Q: What does rev-vdW-DF2 give for atomic Si adsorbed on Al/Cu-terminated η2-CuAl(001) (axes b < c < a)?
A: The shortest bond from adsorbate Si to surface Al is 2.51 Å and the shortest bond from adsorbate Si to surface Cu is 2.54 Å.